Computed values

- MgAg (R-3m): GGA-PBE (remark: doubtful: it includes the strain energy of another functional's geometry) ΔHf -0.08 eV atom⁻¹; vs experiment: MgAg (Pm-3m): formation enthalpy = -9.2 kcal/mol (298 K)